DFT results

Compound & Space group & Method & Remark & Result \\
\hline
Lu3FeSb & Pm-3m & PET-OMat-S (machine-learned potential) & - & modulus of rigidity (Hill average) 26.42 GPa; aggregate Young's modulus Y (VRH) 68.28 GPa; ν (Hill average) 0.292; longitudinal sound velocity v$_l$ (polycrystalline) 3.106 km s⁻¹; polycrystalline transverse sound velocity 1.683 km s⁻¹; Debye temperature (elastic) 191.2 K \\
Ba$_2$MgSeO$_6$ & Fm$\bar{3}$m & PET-OMAD-S (machine-learned potential) & - & modulus of rigidity (Hill average) 79.13 GPa; aggregate Young's modulus Y (VRH) 196.6 GPa; C$_{11}$ 198.3 GPa; C$_{12}$ 91.53 GPa; C$_{44}$ 103.0 GPa; ν (Hill average) 0.242 \\
NbCuIn$_2$ & P4/mmm & MACE-MPA-0 (machine-learned potential) & - & modulus of rigidity (Hill average) 61.37 GPa; aggregate Young's modulus Y (VRH) 157.7 GPa; C$_{11}$ 169.4 GPa; C$_{12}$ 76.41 GPa; C$_{13}$ 106.0 GPa; C$_{33}$ 199.2 GPa \\
Hg$_4$TeS$_3$ & P$\bar{4}$3m & Stillinger-Weber (force field) & - & modulus of rigidity (Hill average) 20.74 GPa; aggregate Young's modulus Y (VRH) 55.84 GPa; largest normal-mode wavenumber at the simulation cell's Brillouin-zone center 338.8 cm-1; alloy formation enthalpy from the F$\bar{4}$3m parent compounds HgTe and HgS 19.85 meV per atom; ν (Hill average) 0.346; longitudinal sound velocity v$_l$ (polycrystalline) 3.346 km s⁻¹ \\
Cd$_6$S$_3$Se$_2$Te & P31m & Stillinger-Weber (force field) & - & modulus of rigidity (Hill average) 33.02 GPa; aggregate Young's modulus Y (VRH) 82.57 GPa; C$_{11}$ 101.0 GPa; C$_{12}$ 34.42 GPa; C$_{13}$ 29.98 GPa; C$_{33}$ 105.4 GPa \\
PtPb$_2$ & Fm$\bar{3}$m & MACE-MPA-0 (machine-learned potential) & - & modulus of rigidity (Hill average) 19.59 GPa; aggregate Young's modulus Y (VRH) 52.82 GPa; C$_{11}$ 106.3 GPa; C$_{12}$ 33.82 GPa; C$_{44}$ 12.65 GPa; ν (Hill average) 0.348 \\
YSeO & Cmce & SevenNet-l3i5 (machine-learned potential) & - & modulus of rigidity (Hill average) 38.84 GPa; aggregate Young's modulus Y (VRH) 100.6 GPa; ν (Hill average) 0.294; longitudinal sound velocity v$_l$ (polycrystalline) 4.915 km s⁻¹; polycrystalline transverse sound velocity 2.653 km s⁻¹; Debye temperature (elastic) 333.7 K \\
SrNb2O6 & P-31m & PET-OMat-S+D3(BJ) (machine-learned potential) & - & modulus of rigidity (Hill average) 41.00 GPa; aggregate Young's modulus Y (VRH) 107.7 GPa; C$_{11}$ 220.0 GPa; C$_{12}$ 119.0 GPa; C$_{13}$ 54.09 GPa; C$_{33}$ 92.12 GPa \\
In2GaAs2P & Cm & GGA-PBEsol & - & modulus of rigidity (Hill average) 32.97 GPa; aggregate Young's modulus Y (VRH) 84.20 GPa; ν (Hill average) 0.277; estimated Vickers hardness (empirical correlation) 4.978 GPa; longitudinal sound velocity v$_l$ (polycrystalline) 4.511 km s⁻¹; polycrystalline transverse sound velocity 2.505 km s⁻¹ \\
Ca$_4$AsSe$_2$Cl & I4/mmm & PBE0 & - & modulus of rigidity (Hill average) 30.59 GPa; aggregate Young's modulus Y (VRH) 74.62 GPa; C$_{11}$ 107.8 GPa; C$_{12}$ 19.74 GPa; C$_{13}$ 19.15 GPa; C$_{33}$ 73.65 GPa \\
Cd2Hg2ZnS5 & Imm2 & Stillinger-Weber (force field) & - & modulus of rigidity (Hill average) 29.00 GPa; aggregate Young's modulus Y (VRH) 76.27 GPa; ν (Hill average) 0.315; longitudinal sound velocity v$_l$ (polycrystalline) 4.255 km s⁻¹; polycrystalline transverse sound velocity 2.211 km s⁻¹; Debye temperature (elastic) 255.9 K \\
MnFe$_7$ & Fm$\bar{3}$m & SevenNet-l3i5 (machine-learned potential) & - & modulus of rigidity (Hill average) 62.21 GPa; aggregate Young's modulus Y (VRH) 157.8 GPa; C$_{11}$ 128.8 GPa; C$_{12}$ 105.8 GPa; C$_{44}$ 156.6 GPa; ν (Hill average) 0.268 \\
TiPt$_2$Ga & P6$_3$/mmc & SevenNet-l3i5 (machine-learned potential) & - & modulus of rigidity (Hill average) 29.29 GPa; aggregate Young's modulus Y (VRH) 83.31 GPa; C$_{11}$ 240.8 GPa; C$_{12}$ 167.2 GPa; C$_{13}$ 140.4 GPa; C$_{33}$ 230.9 GPa \\
Ir4Pt2NiRhAl4 & I4mm & PET-OMat-S (machine-learned potential) & - & modulus of rigidity (Hill average) 87.21 GPa; aggregate Young's modulus Y (VRH) 230.9 GPa; largest normal-mode wavenumber at the simulation cell's Brillouin-zone center 385.8 cm-1; alloy formation enthalpy from the P4mm parent compounds Ir$_2$PtNiAl$_2$ and Ir$_2$PtRhAl$_2$ 11.87 meV per atom; ν (Hill average) 0.324; longitudinal sound velocity v$_l$ (polycrystalline) 4.861 km s⁻¹ \\
Ba$_2$SeF$_2$ & I4/mmm & GGA-PBEsol & - & modulus of rigidity (Hill average) 20.37 GPa; aggregate Young's modulus Y (VRH) 53.40 GPa; C$_{11}$ 92.40 GPa; C$_{12}$ 20.23 GPa; C$_{13}$ 28.90 GPa \\
NbTiFe & Imma & MACE-MPA-0 (machine-learned potential) & doubtful: it relaxed to a cell whose proportions differ from the given one's by over 8% & modulus of rigidity (Hill average) 51.94 GPa; aggregate Young's modulus Y (VRH) 141.4 GPa; ν (Hill average) 0.361; longitudinal sound velocity v$_l$ (polycrystalline) 5.755 km s⁻¹; polycrystalline transverse sound velocity 2.680 km s⁻¹; Debye temperature (elastic) 363.9 K \\
IrNiSn$_4$ & R$\bar{3}$m & PET-OMat-S (machine-learned potential) & - & modulus of rigidity (Hill average) 29.24 GPa; aggregate Young's modulus Y (VRH) 79.06 GPa; C$_{11}$ 122.9 GPa; C$_{12}$ 71.06 GPa; C$_{13}$ 72.39 GPa; C$_{33}$ 124.5 GPa \\
InGaS$_2$ & Pmn2$_1$ & PET-OMat-S (machine-learned potential) & doubtful: it relaxed to a cell whose proportions differ from the given one's by over 8% & modulus of rigidity (Hill average) 13.75 GPa; aggregate Young's modulus Y (VRH) 33.16 GPa; ν (Hill average) 0.206; longitudinal sound velocity v$_l$ (polycrystalline) 3.018 km s⁻¹; polycrystalline transverse sound velocity 1.837 km s⁻¹; Debye temperature (elastic) 205.7 K \\
Mg$_3$AlGaSe$_6$ & R3m & MACE-MPA-0 (machine-learned potential) & - & modulus of rigidity (Hill average) 14.12 GPa; aggregate Young's modulus Y (VRH) 37.78 GPa; C$_{11}$ 59.46 GPa; C$_{12}$ 31.13 GPa; C$_{13}$ 23.16 GPa; C$_{33}$ 75.71 GPa \\
Mg$_4$ZrSnO$_8$ & P2/m & GGA-PBEsol & - & modulus of rigidity (Hill average) 80.34 GPa; aggregate Young's modulus Y (VRH) 202.3 GPa; largest normal-mode wavenumber at the simulation cell's Brillouin-zone center 699.2 cm-1; alloy formation enthalpy from the Pbam parent compounds Mg$_2$ZrO$_4$ and Mg$_2$SnO$_4$ 0.233 meV per atom; ν (Hill average) 0.259; longitudinal sound velocity v$_l$ (polycrystalline) 7.347 km s⁻¹ \\
Nb$_2$Mo$_4$RuPt & Pmmm & PET-OMat-S (machine-learned potential) & - & modulus of rigidity (Hill average) 84.25 GPa; aggregate Young's modulus Y (VRH) 225.8 GPa; ν (Hill average) 0.340; longitudinal sound velocity v$_l$ (polycrystalline) 5.586 km s⁻¹; polycrystalline transverse sound velocity 2.751 km s⁻¹; Debye temperature (elastic) 363.9 K \\
KLi$_5$Bi$_2$ & P3m1 & PET-OMat-S+D3(BJ) (machine-learned potential) & - & modulus of rigidity (Hill average) 13.74 GPa; aggregate Young's modulus Y (VRH) 33.54 GPa; C$_{11}$ 54.18 GPa; C$_{12}$ 12.27 GPa; C$_{13}$ 5.55 GPa; C$_{33}$ 32.54 GPa \\
YInO$_2$S & P4mm & PET-OMAD-S (machine-learned potential) & - & modulus of rigidity (Hill average) 36.35 GPa; aggregate Young's modulus Y (VRH) 96.52 GPa; C$_{11}$ 163.6 GPa; C$_{12}$ 72.11 GPa; C$_{13}$ 52.90 GPa; C$_{33}$ 157.8 GPa \\
Ba$_4$MgSe$_5$ & R$\bar{3}$m & PET-OMAD-S (machine-learned potential) & - & modulus of rigidity (Hill average) 18.79 GPa; aggregate Young's modulus Y (VRH) 49.05 GPa; C$_{11}$ 59.86 GPa; C$_{12}$ 31.74 GPa; C$_{13}$ 32.28 GPa; C$_{33}$ 64.90 GPa \\